Relaxed structures from a DFT study of interstitial W at the Frank partial of vacancy type in Si (Fd-3m)

They can include metastable forms and reference structures, such as a clean host or a free molecule. Learned potentials proposed many of the starting structures, and made any amorphous part.

The defect in the dipole's cell (Si616W), relaxed in r2SCAN:
617
Lattice="21.269 -20.057 -2.2998 19.0102 20.057 1.6686 0 0 15.3992" pbc="T T T"
Si 34.018 -6.134 -0.558
Si 34.043 -3.751 -0.561
Si 36.253 -2.822 -0.587
Si 36.297 -0.422 -0.606
Si 31.839 -7.132 -0.522
Si 29.482 -3.58 -0.496
Si 22.938 -13.412 -0.35
Si 22.973 -11.066 -0.356
Si 29.682 -10.646 -0.432
Si 25.2 -10.222 -0.385
Si 25.225 -7.88 -0.387
Si 20.746 -7.276 -0.355
Si 27.402 -6.944 -0.423
Si 20.772 -4.962 -0.357
Si 27.379 -4.615 -0.424
Si 22.983 -4.174 -0.373
Si 23.003 -1.875 -0.358
Si 18.656 -1.136 -0.385
Si 25.183 -1.075 -0.399
Si 18.357 -17.291 -0.323
Si 20.639 -16.538 -0.332
Si 20.679 -14.19 -0.329
Si 16.122 -13.317 -0.291
Si 16.169 -10.947 -0.287
Si 18.456 -10.331 -0.32
Si 18.501 -8.007 -0.333
Si 14.016 -6.858 -0.288
Si 14.044 -4.528 -0.326
Si 16.355 -4.159 -0.345
Si 24.988 1.182 -0.26
Si 11.739 -9.671 -0.184
Si 11.722 -7.288 -0.155
Si 7.331 -6.019 -0.073
Si 7.37 -3.612 -0.032
Si 9.647 -2.875 -0.039
Si 0.527 0.387 0.042
Si 2.78 -0.379 0.059
Si 7.291 0.434 0.144
Si 9.533 -0.352 0.254
Si 29.283 1.225 0.442
Si 30.751 -0.529 1.156
Si 13.211 -1.368 1.268
Si 33.056 -0.587 1.276
Si 39.665 -0.388 1.333
Si 37.417 0.38 1.329
Si 30.331 3.275 1.299
Si 30.716 -6.458 1.434
Si 30.726 -4.069 1.431
Si 32.916 -3.01 1.371
Si 15.494 -1.142 1.421
Si 32.726 3.642 1.363
Si 32.848 6.084 1.413
Si 26.355 -10.917 1.538
Si 28.545 -9.941 1.504
Si 28.577 -7.563 1.5
Si 24.114 -7.145 1.547
Si 26.341 -3.865 1.544
Si 19.726 -1.907 1.523
Si 15.455 1.12 1.522
Si 28.499 7.486 1.521
Si 28.483 9.845 1.543
Si 21.798 -17.294 1.592
Si 24.065 -16.502 1.582
Si 17.256 -14.13 1.624
Si 24.09 -14.143 1.573
Si 19.539 -13.431 1.601
Si 26.326 -13.287 1.551
Si 19.587 -11.089 1.6
Si 21.844 -10.323 1.574
Si 15.091 -10.073 1.647
Si 21.885 -7.986 1.569
Si 15.106 -7.729 1.63
Si 17.4 -7.226 1.594
Si 17.441 -4.927 1.578
Si 24.142 -4.806 1.555
Si 19.667 -4.213 1.567
Si 12.967 -3.646 1.598
Si 26.278 -1.526 1.604
Si 21.894 -1.14 1.55
Si 21.829 1.162 1.622
Si 17.565 1.94 1.591
Si 23.909 4.22 1.63
Si 26.221 7 1.614
Si 21.755 8.058 1.648
Si 24.043 11.022 1.619
Si 24.064 13.377 1.634
Si 12.815 -10.612 1.721
Si 23.992 1.941 1.68
Si 17.351 4.215 1.673
Si 12.758 4.388 1.743
Si 26.177 4.674 1.652
Si 19.544 5.006 1.656
Si 19.524 7.313 1.673
Si 14.968 7.775 1.719
Si 14.999 10.133 1.729
Si 21.769 10.376 1.653
Si 17.221 11.027 1.695
Si 17.251 13.379 1.702
Si 19.502 14.186 1.675
Si 19.529 16.535 1.688
Si 21.801 17.298 1.674
Si 8.389 -6.944 1.84
Si 10.644 -6.341 1.797
Si 10.657 -3.928 1.843
Si 12.78 6.761 1.762
Si 10.54 10.53 1.785
Si 3.944 -3.534 1.924
Si 6.219 -2.788 1.91
Si 10.673 3.12 1.941
Si 6.192 3.643 1.947
Si 6.2 6.03 1.922
Si 8.386 7.014 1.889
Si 6.165 -0.382 2.043
Si 3.92 0.406 1.997
Si 3.949 2.794 1.958
Si 28.011 0.067 2.129
Si 10.565 0.66 2.237
Si 12.624 -0.128 3.136
Si 29.775 -1.01 3.228
Si 36.279 -0.418 3.242
Si 34.043 0.376 3.223
Si 34.019 -6.126 3.308
Si 34.038 -3.739 3.306
Si 36.249 -2.818 3.266
Si 33.919 2.805 3.272
Si 36.206 3.557 3.27
Si 29.683 -10.649 3.425
Si 31.852 -7.155 3.355
Si 27.439 -6.878 3.438
Si 29.573 -3.388 3.378
Si 16.52 -1.896 3.356
Si 18.677 -1.141 3.44
Si 14.242 1.57 3.44
Si 29.536 4.121 3.38
Si 29.571 6.509 3.421
Si 31.831 7.056 3.363
Si 18.356 -17.288 3.528
Si 20.639 -16.535 3.518
Si 20.683 -14.186 3.523
Si 22.943 -13.404 3.501
Si 22.983 -11.054 3.496
Si 18.451 -10.339 3.53
Si 25.213 -10.198 3.469
Si 18.487 -8.018 3.518
Si 25.251 -7.845 3.469
Si 20.728 -7.295 3.497
Si 20.743 -4.985 3.494
Si 14.045 -4.533 3.522
Si 27.463 -4.52 3.468
Si 16.357 -4.161 3.501
Si 22.947 -4.212 3.483
Si 22.864 -1.923 3.501
Si 24.992 -1.106 3.52
Si 18.614 1.159 3.497
Si 20.765 1.933 3.536
Si 25.133 7.839 3.54
Si 25.136 10.175 3.537
Si 27.408 10.739 3.484
Si 16.137 -13.321 3.562
Si 16.167 -10.954 3.565
Si 14.014 -6.865 3.56
Si 27.263 3.732 3.552
Si 13.963 3.846 3.64
Si 20.639 4.239 3.572
Si 16.15 4.799 3.609
Si 22.841 4.977 3.564
Si 16.138 7.125 3.634
Si 22.859 7.279 3.564
Si 18.358 7.988 3.603
Si 18.374 10.321 3.614
Si 20.622 11.108 3.583
Si 20.65 13.446 3.595
Si 16.105 14.112 3.633
Si 22.924 14.165 3.566
Si 16.126 16.477 3.638
Si 18.378 17.292 3.618
Si 11.736 -9.686 3.665
Si 11.72 -7.299 3.694
Si 24.938 1.161 3.651
Si 11.642 7.447 3.702
Si 11.679 9.83 3.707
Si 13.857 10.837 3.665
Si 13.889 13.209 3.669
Si 7.329 -6.015 3.777
Si 7.369 -3.609 3.818
Si 9.647 -2.874 3.81
Si 27.22 1.416 3.85
Si 9.53 6.288 3.814
Si 2.778 -0.376 3.913
Si 0.524 0.388 3.899
Si 7.333 2.865 3.875
Si 9.524 3.865 3.861
Si 7.292 0.436 3.993
Si 9.534 -0.352 4.104
Si 13.228 -1.371 5.114
Si 32.963 -0.48 5.136
Si 30.747 0.29 5.055
Si 32.89 -2.929 5.211
Si 39.65 -0.385 5.188
Si 37.395 0.382 5.182
Si 30.554 2.916 5.216
Si 32.822 3.65 5.235
Si 30.718 -6.429 5.289
Si 30.746 -4.025 5.281
Si 15.514 -1.144 5.266
Si 32.871 6.081 5.271
Si 21.794 -17.293 5.446
Si 24.062 -16.499 5.435
Si 24.091 -14.14 5.425
Si 26.326 -13.282 5.402
Si 26.358 -10.91 5.39
Si 21.841 -10.327 5.425
Si 28.546 -9.93 5.357
Si 21.876 -7.993 5.421
Si 28.587 -7.547 5.356
Si 17.388 -7.237 5.445
Si 24.103 -7.152 5.399
Si 17.427 -4.938 5.429
Si 24.114 -4.821 5.411
Si 19.65 -4.225 5.421
Si 26.302 -3.878 5.401
Si 12.97 -3.647 5.446
Si 19.676 -1.919 5.386
Si 21.829 -1.149 5.428
Si 15.471 1.119 5.358
Si 17.585 1.934 5.419
Si 26.225 6.958 5.445
Si 28.509 7.424 5.363
Si 28.488 9.803 5.386
Si 17.261 -14.132 5.482
Si 19.542 -13.432 5.455
Si 19.585 -11.091 5.452
Si 15.082 -10.086 5.498
Si 15.096 -7.74 5.481
Si 26.115 -1.57 5.504
Si 21.751 1.152 5.485
Si 17.349 4.208 5.518
Si 23.916 4.199 5.484
Si 26.201 4.624 5.465
Si 19.538 5 5.5
Si 19.523 7.308 5.518
Si 21.753 8.053 5.491
Si 21.767 10.373 5.499
Si 17.22 11.028 5.546
Si 24.04 11.025 5.464
Si 24.062 13.379 5.481
Si 19.501 14.188 5.526
Si 19.528 16.537 5.54
Si 21.799 17.302 5.524
Si 12.807 -10.628 5.572
Si 10.644 -6.344 5.643
Si 23.896 1.92 5.554
Si 12.758 4.387 5.591
Si 12.779 6.76 5.613
Si 14.968 7.774 5.57
Si 14.999 10.131 5.583
Si 17.251 13.38 5.554
Si 8.391 -6.952 5.681
Si 10.659 -3.929 5.691
Si 8.386 7.011 5.744
Si 10.547 10.516 5.653
Si 3.943 -3.531 5.772
Si 6.217 -2.783 5.758
Si 27.714 0.144 5.846
Si 3.922 0.407 5.848
Si 3.945 2.795 5.809
Si 10.675 3.119 5.79
Si 6.19 3.642 5.798
Si 6.199 6.03 5.774
Si 6.166 -0.379 5.893
Si 10.571 0.659 6.085
Si 29.676 -0.706 6.916
Si 12.634 -0.127 6.978
Si 34.013 -6.096 7.149
Si 34.021 -3.695 7.141
Si 29.571 -3.196 7.146
Si 36.244 -2.811 7.118
Si 36.258 -0.413 7.107
Si 34.013 0.382 7.09
Si 36.227 3.557 7.138
Si 31.854 -7.141 7.2
Si 16.514 -1.899 7.218
Si 33.953 2.807 7.157
Si 29.571 3.993 7.198
Si 29.581 6.426 7.246
Si 31.827 7.035 7.214
Si 22.987 -11.047 7.347
Si 29.686 -10.646 7.273
Si 25.219 -10.183 7.319
Si 25.261 -7.824 7.317
Si 20.72 -7.303 7.349
Si 27.452 -6.833 7.283
Si 20.729 -4.995 7.349
Si 27.49 -4.454 7.303
Si 22.928 -4.22 7.343
Si 18.669 -1.143 7.317
Si 14.257 1.568 7.279
Si 27.41 10.726 7.317
Si 18.356 -17.287 7.399
Si 20.64 -16.533 7.379
Si 20.684 -14.183 7.378
Si 22.946 -13.398 7.354
Si 16.129 -13.327 7.416
Si 16.162 -10.96 7.417
Si 18.445 -10.345 7.381
Si 18.479 -8.025 7.369
Si 14.011 -6.867 7.411
Si 14.042 -4.535 7.373
Si 16.352 -4.164 7.355
Si 22.794 -1.935 7.383
Si 24.903 -1.114 7.429
Si 18.579 1.155 7.356
Si 20.718 1.933 7.403
Si 27.264 3.732 7.382
Si 20.628 4.239 7.418
Si 22.831 4.975 7.404
Si 22.854 7.277 7.408
Si 25.13 7.831 7.364
Si 18.358 7.986 7.449
Si 25.135 10.169 7.371
Si 20.62 11.108 7.429
Si 20.65 13.446 7.442
Si 22.922 14.169 7.412
Si 11.733 -9.688 7.513
Si 11.717 -7.301 7.543
Si 24.841 1.154 7.526
Si 13.966 3.842 7.487
Si 16.151 4.794 7.456
Si 16.14 7.12 7.481
Si 18.374 10.319 7.461
Si 13.86 10.837 7.52
Si 13.891 13.211 7.526
Si 16.106 14.115 7.486
Si 16.124 16.481 7.49
Si 18.375 17.294 7.471
Si 7.328 -6.009 7.615
Si 11.646 7.438 7.557
Si 11.687 9.818 7.567
Si 7.369 -3.605 7.662
Si 9.648 -2.873 7.657
Si 0.526 0.389 7.745
Si 27.113 1.436 7.669
Si 7.334 2.864 7.725
Si 9.525 3.862 7.711
Si 9.532 6.284 7.665
Si 2.779 -0.377 7.761
Si 7.294 0.435 7.842
Si 9.537 -0.352 7.951
Si 13.22 -1.366 8.965
Si 32.843 -0.467 8.978
Si 39.661 -0.386 9.035
Si 30.575 0.342 8.967
Si 37.411 0.384 9.023
Si 30.697 -6.383 9.102
Si 30.705 -3.954 9.074
Si 32.864 -2.912 9.059
Si 15.504 -1.142 9.121
Si 30.521 2.934 9.133
Si 32.805 3.643 9.101
Si 32.861 6.075 9.131
Si 26.328 -13.279 9.25
Si 26.36 -10.905 9.238
Si 28.546 -9.922 9.199
Si 28.585 -7.535 9.195
Si 24.107 -7.142 9.247
Si 26.317 -3.855 9.246
Si 15.458 1.121 9.215
Si 28.507 7.413 9.178
Si 28.487 9.795 9.215
Si 21.803 -17.293 9.297
Si 24.068 -16.498 9.285
Si 17.249 -14.138 9.338
Si 24.094 -14.138 9.275
Si 19.534 -13.435 9.307
Si 19.582 -11.093 9.302
Si 21.84 -10.325 9.275
Si 15.081 -10.082 9.349
Si 21.879 -7.989 9.269
Si 15.097 -7.737 9.332
Si 17.389 -7.235 9.297
Si 17.427 -4.937 9.283
Si 24.125 -4.808 9.259
Si 19.649 -4.223 9.278
Si 12.969 -3.643 9.295
Si 19.684 -1.917 9.266
Si 21.838 -1.146 9.332
Si 21.715 1.154 9.346
Si 17.568 1.937 9.281
Si 23.901 4.207 9.325
Si 26.177 4.661 9.274
Si 19.536 5.004 9.349
Si 26.215 6.984 9.274
Si 21.749 8.057 9.335
Si 21.766 10.376 9.344
Si 24.037 11.031 9.298
Si 24.062 13.383 9.323
Si 12.806 -10.621 9.423
Si 26.117 -1.545 9.368
Si 23.847 1.929 9.432
Si 17.347 4.211 9.369
Si 12.762 4.378 9.442
Si 19.52 7.311 9.366
Si 14.972 7.768 9.419
Si 15.005 10.125 9.432
Si 17.224 11.025 9.395
Si 17.254 13.378 9.403
Si 19.504 14.186 9.375
Si 19.529 16.536 9.389
Si 21.8 17.3 9.375
Si 8.388 -6.936 9.519
Si 10.644 -6.337 9.491
Si 10.659 -3.925 9.54
Si 12.785 6.75 9.464
Si 10.548 10.525 9.5
Si 3.946 -3.536 9.622
Si 6.22 -2.788 9.608
Si 10.675 3.116 9.64
Si 6.191 3.643 9.647
Si 6.201 6.032 9.623
Si 8.388 7.014 9.592
Si 6.168 -0.382 9.741
Si 27.633 0.264 9.698
Si 3.924 0.407 9.696
Si 3.947 2.796 9.658
Si 10.568 0.658 9.935
Si 12.627 -0.127 10.833
Si 29.499 -0.794 10.871
Si 36.266 -0.417 10.929
Si 34.019 0.378 10.882
Si 31.84 -7.128 11.014
Si 34.012 -6.11 10.984
Si 34.02 -3.717 10.965
Si 29.528 -3.244 10.981
Si 36.242 -2.816 10.961
Si 33.898 2.8 11.041
Si 36.194 3.55 11.003
Si 29.685 -10.648 11.113
Si 27.44 -6.852 11.127
Si 16.505 -1.894 11.073
Si 14.25 1.568 11.14
Si 29.511 4.078 11.059
Si 29.558 6.478 11.086
Si 31.814 7.044 11.066
Si 27.404 10.751 11.142
Si 18.36 -17.288 11.24
Si 20.643 -16.534 11.225
Si 20.684 -14.184 11.225
Si 22.944 -13.4 11.202
Si 22.985 -11.049 11.195
Si 18.44 -10.348 11.23
Si 25.215 -10.189 11.167
Si 18.484 -8.024 11.219
Si 25.256 -7.833 11.163
Si 20.727 -7.296 11.199
Si 20.745 -4.984 11.199
Si 14.044 -4.526 11.222
Si 27.467 -4.485 11.156
Si 16.354 -4.159 11.207
Si 22.948 -4.203 11.197
Si 18.656 -1.137 11.177
Si 18.567 1.161 11.216
Si 27.211 3.803 11.184
Si 25.117 7.868 11.191
Si 25.129 10.197 11.211
Si 16.096 -13.345 11.265
Si 16.152 -10.969 11.266
Si 14.016 -6.856 11.26
Si 22.9 -1.912 11.26
Si 20.702 1.944 11.263
Si 13.966 3.842 11.342
Si 20.628 4.249 11.269
Si 16.152 4.795 11.309
Si 22.831 4.989 11.251
Si 16.143 7.12 11.334
Si 22.849 7.29 11.254
Si 18.361 7.986 11.302
Si 18.378 10.318 11.312
Si 20.625 11.107 11.28
Si 20.653 13.444 11.292
Si 16.108 14.114 11.333
Si 22.926 14.162 11.263
Si 16.124 16.479 11.335
Si 18.377 17.293 11.32
Si 11.737 -9.666 11.36
Si 11.722 -7.285 11.392
Si 25.044 -1.108 11.377
Si 24.836 1.16 11.372
Si 11.648 7.436 11.403
Si 11.689 9.817 11.409
Si 13.86 10.839 11.361
Si 13.891 13.215 11.359
Si 7.331 -6.019 11.47
Si 7.37 -3.612 11.515
Si 9.648 -2.874 11.509
Si 9.534 6.282 11.512
Si 2.783 -0.379 11.61
Si 0.532 0.388 11.594
Si 27.08 1.528 11.578
Si 7.335 2.862 11.573
Si 9.526 3.86 11.559
Si 7.293 0.434 11.692
Si 9.534 -0.353 11.802
Si 30.893 0.033 12.727
Si 13.211 -1.366 12.819
Si 33.098 -0.591 12.836
Si 30.703 -6.421 12.944
Si 30.692 -4.004 12.908
Si 32.893 -3.01 12.917
Si 39.657 -0.387 12.877
Si 37.404 0.382 12.864
Si 28.548 -9.938 13.043
Si 28.578 -7.559 13.037
Si 15.493 -1.142 12.975
Si 30.21 2.973 13.044
Si 32.628 3.579 12.959
Si 32.816 6.039 12.978
Si 28.481 7.515 12.992
Si 28.478 9.865 13.049
Si 21.803 -17.295 13.143
Si 24.068 -16.501 13.132
Si 24.092 -14.142 13.122
Si 26.328 -13.285 13.097
Si 19.587 -11.085 13.149
Si 26.357 -10.915 13.084
Si 21.847 -10.313 13.122
Si 21.898 -7.971 13.116
Si 17.402 -7.221 13.146
Si 24.13 -7.112 13.093
Si 17.439 -4.925 13.132
Si 24.181 -4.763 13.099
Si 19.662 -4.213 13.126
Si 26.365 -3.725 13.081
Si 12.967 -3.644 13.147
Si 19.697 -1.91 13.108
Si 15.458 1.121 13.074
Si 17.569 1.939 13.145
Si 26.166 4.761 13.086
Si 26.196 7.065 13.111
Si 17.249 -14.134 13.177
Si 19.535 -13.43 13.151
Si 15.1 -10.055 13.196
Si 15.111 -7.716 13.18
Si 26.618 -1.346 13.15
Si 21.852 -1.135 13.163
Si 21.712 1.165 13.2
Si 17.349 4.214 13.224
Si 23.908 4.23 13.174
Si 19.54 5.006 13.205
Si 19.525 7.312 13.221
Si 21.755 8.059 13.191
Si 21.769 10.377 13.198
Si 17.224 11.025 13.245
Si 24.044 11.021 13.161
Si 24.064 13.375 13.18
Si 19.505 14.185 13.225
Si 19.531 16.534 13.238
Si 21.803 17.298 13.224
Si 12.83 -10.581 13.27
Si 10.644 -6.339 13.344
W 28.713 0.518 13.303
Si 23.843 1.949 13.268
Si 12.76 4.382 13.293
Si 12.784 6.754 13.314
Si 14.971 7.771 13.268
Si 15.004 10.129 13.277
Si 10.542 10.531 13.331
Si 17.255 13.378 13.251
Si 8.39 -6.945 13.382
Si 10.657 -3.927 13.392
Si 8.388 7.012 13.436
Si 3.946 -3.537 13.473
Si 6.221 -2.79 13.459
Si 3.925 0.405 13.545
Si 3.951 2.794 13.507
Si 10.674 3.118 13.491
Si 6.193 3.642 13.495
Si 6.202 6.03 13.47
Si 6.169 -0.384 13.592
Si 10.563 0.66 13.786
Si 27.149 1.807 14.637
Si 29.514 -1.278 14.713
Si 12.621 -0.126 14.686
Si 34.064 0.375 14.784
Si 33.894 2.802 14.835
Si 36.192 3.553 14.83
Si 29.492 4.404 14.845
Si 16.505 -1.894 14.918
Si 29.549 6.707 14.92
Si 31.836 7.098 14.905
Si 14.243 1.569 14.992
Si 27.408 10.738 15.017
Si 18.584 1.162 15.075
Si 20.725 1.942 15.129
Si 27.224 4.047 15.053
Si 20.637 4.248 15.124
Si 22.84 4.994 15.105
Si 22.855 7.292 15.115
Si 25.13 7.844 15.083
Si 25.135 10.179 15.084
Si 20.625 11.106 15.133
Si 20.653 13.444 15.144
Si 22.927 14.162 15.116
Si 13.965 3.845 15.192
Si 16.151 4.799 15.16
Si 16.141 7.125 15.184
Si 11.643 7.446 15.249
Si 18.361 7.988 15.153
Si 18.377 10.32 15.164
Si 13.858 10.839 15.207
Si 13.889 13.212 15.204
Si 16.106 14.113 15.18
Si 16.125 16.477 15.18
Si 18.377 17.292 15.166
Si 11.681 9.829 15.251
Si 7.335 2.864 15.424
Si 9.525 3.864 15.409
Si 9.531 6.287 15.361
